Calculated properties

An In atom (with a share of the trapped electrons; neighbours O at 2.13, 2.18, 2.23, 2.25 and 2.55 Å; nearest metal In at 2.86 Å; 4.11 Å from the defect) at an O vacancy holding one H (charge -1; as H on metal; the missing O was bonded to 3 Ga; nearest metals Ga at 1.9 Å, Ga at 2.1 Å, Ga at 2.4 Å, Ga at 2.7 Å and Ga at 3.4 Å) in a-InGaO (In:Ga = 1:2) was studied in HSE06 ΔSCF on r2SCAN geometries (remark: not checked against measurements; a learned potential made the glass; it may ionize in a larger cell; metals trap two of the electrons, and in HSE06 such forms are almost never as stable as charge +1; without the cell's charged background, about 0.2 eV higher per unit of positive charge), where its EB(In 3d) − ⟨EB(In 3d, defect-free film)⟩ equals -0.74 eV.
Within r2SCAN, a Ga atom (bonded to 5 O; 3.88 Å from the defect) at an O vacancy holding one H (charge -1; as H on metal; the missing O was bonded to 1 In and 2 Ga; nearest metals In at 1.5 Å, Ga at 2.1 Å, Ga at 2.1 Å, In at 3.2 Å and Ga at 3.4 Å) in amorphous In-Ga oxide (In:Ga = 2:1) (remark: not checked against measurements; a learned potential made the glass; the structure isn't a minimum in HSE06; it may ionize in a larger cell; metals trap two of the electrons, and in HSE06 such forms are almost never as stable as charge +1; without the cell's charged background, about 0.2 eV higher per unit of positive charge; with the core hole its sign may differ) is found to have an initial-state Ga 1s core-level shift (CLS) from the mean Ga binding energy in the defect-free film of -0.02 eV and an initial-state Ga 1s core-level binding energy shift relative to the same atom in the defect-free structure of -0.10 eV.
Within B2GP-PLYP-D3(BJ)//ωB97X-D3(BJ), the gas-phase ion-pair formation e⁻ + Pt(MeCp)Me2(NH2) → Pt(MeCp)Me2⁺ + NH2⁻ + e⁻ (remark: not checked against measurements) is found to have a thermochemical threshold at 0 K of 8.08 eV.
F(C) in 3C-SiC (space group No. 216) (charge +2, 1 unpaired electron, no free-carrier scattering) was studied in r2SCAN + T-matrix and Boltzmann transport (remark: this method missed its lab check on dopants that give free carriers; the defect's scattering is probably a little low; leaves out scattering by the defect's spin or reorientation; may not be converged in the phonon mesh; rough, as an atom is too loosely held to be harmonic), where its lattice thermal conductivity κL (300 K, 1e17 defects/cm³) equals 503 W/m-K, its κL at 300 K with 1 × 10¹⁸ defects/cm³ equals 484 W/m-K, its κL at 300 K with 1 × 10¹⁹ defects/cm³ equals 378 W/m-K and its lattice thermal conductivity at 300 K for a defect concentration of 1 × 10²⁰ cm⁻³ equals 163 W/m-K.
Within optB88-vdW//rev-vdW-DF2, the reaction Co(acac)3* → Co(acac)2* + acac* on Co/Si-terminated CoSi2(110) (acac: acetylacetonate) (remark: this method puts whole depositions too far uphill) is found to have a ΔE_rxn (species adsorbed separately) of -2.11 eV.
Within HSE06, Au(Ga) in GaN (charge -1, spin 1/2, about C3v symmetry, nucleus: Ga with 4 N at 1.95 to 1.96 Å, 5.19 Å from the atom with the most spin) (remark: the isotropic part lacks core polarization) is found to have a smallest-magnitude principal value of the ⁶⁹Ga hyperfine tensor of -4.89 MHz, a middle principal value of A(⁶⁹Ga) by magnitude of -5.69 MHz and a ⁶⁹Ga principal hyperfine coupling constant (largest in magnitude) of -5.69 MHz.
A Br atom (bonded to O of the surface) of reacted Br2 (split into Br (on Hf) and Br (on O)) on pristine monoclinic HfO2(-111) (coverage 0.76 per nm²) was studied in PBEsol ΔSCF on r2SCAN+rVV10 geometries (remark: its lab check passed, but had no case like this; other products may be lower; less sure, as electrons probably drifted into a level that the hole pulls down), where its Br 3d5/2 binding energy (referenced to the vacuum level of the adsorbate-free surface, calibrated to one measured line) equals 75.88 eV.
A surface Cu atom (bonded to O, and to O of the adsorbate; 0.6 Å below the adsorbate-free surface's top heavy atom) beside intact adsorbed HCOOH on clean (111)-oriented Cu2O surface (coverage 0.81 per nm²) was studied in PBEsol ΔSCF on r2SCAN+rVV10 geometries (remark: its lab check passed, but had no case like this; another termination may be more stable; the surface is metastable, as it has a lower form; partly dissociated, with a bond stretched by over 18%; includes a rearrangement of the slab; its calibration, in a metal, may not carry over; less sure for a transition metal in a compound), where its Cu 2p3/2 binding energy (referenced to the vacuum level of the adsorbate-free surface, calibrated to one measured line) equals 937.62 eV.
Within binary-encounter-Bethe (BEB) theory on G0W0 levels//ωB97X-D3(BJ), gaseous GeCp(OH) (name: (cyclopentadienyl)(hydroxo)germanium) (remark: not checked against measurements) is found to have a total electron impact ionisation cross-section at 10 eV of 0.487 Å², a total electron impact ionisation cross-section at 12 eV of 1.55 Å², a total electron impact ionisation cross-section at 15 eV of 3.62 Å², a total electron impact ionisation cross-section at 20 eV of 7.44 Å², a total electron impact ionisation cross-section at 30 eV of 12.9 Å² and a total electron impact ionisation cross-section at 50 eV of 17.2 Å².
Within RPBE//rev-vdW-DF2, Ta(CH3)3Cl2 adsorbed on Si-terminated TaSi2(10-12) precovered with 7.9 Cl per nm² (1.53 nm² cell) (remark: the same calculation in rev-vdW-DF2 missed its lab check on clean surfaces; the surface itself rearranges; the layer rearranges into a lower form than its reference; may include a further rebuilding of the surface) is found to have a surface binding energy of the adsorbate, Eb (negative if bound) of 0.27 eV.
Within r2SCAN molecular dynamics, the recoil ejection of Al2Cl5 from the surface of hydroxylated α-Al2O3(0001), with 15.3 bridging OH per nm², then modified (OH replaced by Cl: 15.3 per nm²) (kick along the outward normal to the group Al2Cl5 as a whole, which has 2 Al-Cl bonds to the surface and whose Al lies 1.71 Å below the highest atom, 1.37 nm² cell at 0 K, one trajectory after a recoil of 3.395 eV, the departing fragment being the kicked atoms with any ligands that hung on them, less any that have broken away) is found to have a restoring force on the departing fragment at 764.02 fs of -0.16 eV/Å.
Within PBE0-D3(BJ)//ωB97X-D3(BJ), gas-phase protolytic ligand exchange between InCl3 and CH3C(O)OH forming In(CH3C(O)O)Cl2 and HCl is found to have a H(products) − H(reactants) at 298 K of -2.6 kJ/mol.
Within ωB97X-D3(BJ), the gas-phase ligand exchange WH2Cp2 + SiH3N(CH3)2 → WH(N(CH3)2)Cp2 + SiH4 is found to have a R_W–H (reacting bond in reactant 1) of 1.70 Å, a W–H Mayer bond order in the first reactant (reacting bond) of 0.90, a Hirshfeld charge of W in the first reactant of 0.17 e, a Si–N bond length (reacting bond, second reactant) of 1.72 Å, a Mayer bond order of the reacting Si-N bond in the second reactant of 1.11 and a Hirshfeld partial charge on the Si atom of the second reactant of 0.34 e.
Within r2SCAN-D4/SMD//B3LYP-D4 with no outer waters and a literature proton hydration energy, the aqueous half-reaction [CuF4(H2O)2]⁻ + e⁻ ⇌ [CuF4]²⁻ + 2 H2O (remark: the same calculation in ωB97M-V/SMD missed its lab check; the method's mean absolute error on like measurements is 0.26 V) is found to have a standard reduction potential vs. SHE of 1.25 V.
Within r2SCAN on HSE06 geometries, a N(O)-Y(Zr) pair in zircon (ZrSiO4) (charge 0, spin 1, about Cs symmetry, nucleus: O with 1 Si at 1.58 Å, 1 Zr at 2.16 Å and 1 Y at 2.38 Å, 2.61 Å from the atom with the most spin) is found to have a CQ(¹⁷O) of -2.76 MHz and a Voronoi spin population of the atom of 0.051 electrons.
the NiAl(110)/w-ZnO(0001)/NiAl(110) heterostructure under short-circuit boundary conditions (8 cation planes thick, CsCl-type NiAl strained to fit the film, abrupt single-domain model) was studied in PBEsol with a finer k-mesh on r2SCAN+rVV10 geometries (remark: the same calculation in HSE06 missed its lab check; carriers spilled into the film in r2SCAN+rVV10, so barriers and fields reflect a pinned band edge, not the interface), where its φBn at the interface where P points from the electrode into the film equals -0.98 eV, its n-type SBH (polarization into the interface) equals -0.10 eV, its hole Schottky barrier height with polarization pointing away from the interface equals 1.69 eV and its hole barrier Φh at the interface with positive bound polarization charge equals 0.81 eV.
Within RPBE, a single H adatom on bare TaC(100) (remark: the same calculation in r2SCAN+rVV10 missed its lab check on barriers) is found to have a surface migration energy by the hopping mechanism, easiest direction of 0.764 eV.
An O atom (bonded to 2 In and 1 Ga; 4.00 Å from the defect) at an O vacancy (charge +2; the missing O was bonded to 2 In and 1 Ga; nearest metals In at 2.3 Å, Ga at 2.3 Å, In at 2.4 Å, Ga at 3.2 Å and In at 3.4 Å) in a-InGaO (In:Ga = 3:1) was studied in LAK on r2SCAN geometries (remark: such values missed their lab check; a learned potential made the glass; includes a lasting rearrangement of the glass), where its C_Q(¹⁷O) equals 4.91 MHz.
Within ωB97X-D3(BJ), the TS for the abstraction B(CH3)3 + CH3 → B(CH2)(CH3)2 + CH4 in the gas phase (doublet path) is found to have a C-H distance (breaking bond) of 1.28 Å, a MBO(C–H) for the breaking bond of 0.56, a length of the forming C–H bond of 1.44 Å and a forming-bond C-H Mayer BO of 0.44.
Hf on Mg's site in MgO (space group Fm-3m) (net spin 0 μB at charge +2 and 1 μB at charge +1) was studied in r2SCAN (remark: from an extrapolated curve; such barriers missed their lab check, and real ones can be far lower), where its classical electron trapping barrier from configuration-coordinate potential energy curves, defect charge +2 before capture equals 0.03 eV, its Marcus electron-capture barrier, q = +2 equals 0.03 eV and its Marcus barrier for hole capture in charge state +1 equals 2.43 eV.
Within one-shot HSE06 on r2SCAN+rVV10 orbitals and geometries, a substrate-free HfO2 film 6 cation layers thick, cut parallel to the (111) plane of the monoclinic P21/c crystal (bare, doped with 1 Ti for Hf per 49 Å² cell, dopants in the second cation layer) (remark: not checked against measurements) is found to have a dopant formation energy with rutile TiO2 as source and monoclinic HfO2 as sink of 0.210 eV per Ti.
t-PbTiO3(001) (space group P4mm) between Ru-terminated RuAl(001) electrodes in short circuit (16 cation planes thick, ending in TiO2 below and PbO above, CsCl-type RuAl strained to fit the film, abrupt single-domain model) was studied in TASK on r2SCAN+rVV10 geometries (remark: not checked against measurements; the electrode is strained by up to 8.0%; carriers spilled into the film in r2SCAN+rVV10, so barriers and fields reflect a pinned band edge, not the interface), where its ΔΦBn (mean of top and bottom interfaces, up minus down polarization) equals 0.71 eV.
Ir diffusion by exchange with a vacancy in Nb2N (space group No. 162) (on Nb's site, paired with a vacancy of Nb) was studied in RPBE on r2SCAN geometries (remark: not checked against measurements), where its solute–vacancy binding energy (positive = attractive) equals 0.50 eV.
A Ga atom (with a share of the trapped electrons; neighbours O at 1.85, 1.97 and 2.01 Å; nearest metal Ga at 2.51 Å; 1.44 Å from the defect) at an O vacancy (charge 0; the missing O was bonded to 3 Ga; nearest metals Ga at 1.3 Å, Ga at 1.4 Å, Ga at 3.0 Å, Ga at 3.2 Å and Ga at 3.5 Å) in a-GaZnO (Ga:Zn = 5:1) was studied in r2SCAN (remark: a learned potential made the glass; includes a lasting rearrangement of the glass), where its change in s-orbital occupation in the atomic sphere relative to the same atom in the defect-free structure equals 0.09.
The reaction O-BCl2* + H2O2 → O-BCl(OOH)* + HCl (co-reactant's ligand exchange; following O-H* + BCl3 → O-BCl2* + HCl; the grafted B is bonded to one O of the surface) on α-cristobalite SiO2(101) with 4.9 single silanols per nm² (1.63 nm² cell) was studied in r2SCAN+rVV10, where its final-state B–O bond length (new bond) equals 1.37 Å and its final-state H–O bond length (new bond) equals 0.97 Å.
plasma-free ALD of copper onto Cu(111) with sequential [Cu(iPr-amd)]2 and then N2O exposures (doses: 10 Pa for 2 s then 100 Pa for 10 s, with 5 s purges, iPr-amd: N,N'-diisopropylacetamidinate) was studied in a mean-field microkinetic model on RPBE//rev-vdW-DF2 (worse than guessing on published processes) (remark: this model missed its lab check; the precursor already loosens a ligand as it lands; the model has no sink for the precursor's carbon, so any that stays limits growth; saturation is unsure, as dense layers rebuild the surface; no growth of Cu, with solid C favoured; that may be false, as this functional puts deposition too far uphill), where its net growth per cycle of copper at a deposition temperature of 300 °C equals 0.00 atoms/nm² and its net growth per cycle of copper at a deposition temperature of 400 °C equals 0.00 atoms/nm².
Within PBEsol ΔSCF on r2SCAN geometries, a C(As)-Si(Al) pair in AlAs (charge 0, atom: Al with 1 C at 2.08 Å and 3 As at 2.51 to 2.54 Å, 2.1 Å from the defect) (remark: such values missed their lab check, which had only other elements; one k-point can split like atoms by about 0.3 eV) is found to have an Al 2p core-level shift (CLS) referenced to the ideal bulk crystal of 0.18 eV.
Within RPBE, BeTe (space group No. 216) (in shear on (111) along [-1-12], other stresses relaxed) (remark: not checked against measurements) is found to have an engineering shear strain γm corresponding to the stress maximum of 29 %.
An O atom (bonded to 1 In, 1 Ga and 2 Zn; 3.69 Å from the defect) at an O vacancy holding one H (charge -1; as H on metal; the missing O was bonded to 1 In, 2 Ga and 1 Zn; nearest metals Zn at 1.6 Å, Ga at 2.0 Å, Ga at 2.1 Å, In at 2.5 Å and Ga at 2.9 Å) in amorphous In-Ga-Zn oxide (In:Ga:Zn = 2:3:1) was studied in r2SCAN (remark: such values missed their lab check; a learned potential made the glass; it may ionize in a larger cell; metals trap two of the electrons, and in HSE06 such forms are almost never as stable as charge +1), where its C_Q(¹⁷O) equals -3.89 MHz and its EFG asymmetry parameter η equals 0.71.
Randomly placed Re atoms on Ir sites in Ir (space group Fm-3m) (2.9 per 100 lattice sites) was studied in PBEsol, where its DOS at EF equals 0.87 states/(eV atom).
Bi(Ga) in monoclinic Ga2O3 (octahedral Ga site, neutral) was studied in HSE06 (partly with r2SCAN force constants) + T-matrix (remark: not checked against measurements), where its lowest frequency of resonant phonon scattering, identified from phase shifts, sharp or broad equals 1.5 THz.
The ligand transfer F* + AlF(CH3)2 → CH3* + AlF2(CH3), which hands CH3 to a top Zn atom (originally bonded to 4 F and 1 O) on fluorinated (10-10) facet of wurtzite-phase ZnO carrying 11.9 F per square nanometre (1.34 nm² cell) was studied in RPBE//r2SCAN+rVV10 (remark: r2SCAN+rVV10 missed its lab check on barriers; a higher saddle may lie on the way; the surface is metastable, as it has a lower form), where its barrier height measured from the adsorbed state equals 0.87 eV, its transition-state energy relative to the separated reactants equals 0.38 eV and its backward barrier from the adsorbed product state equals 1.17 eV.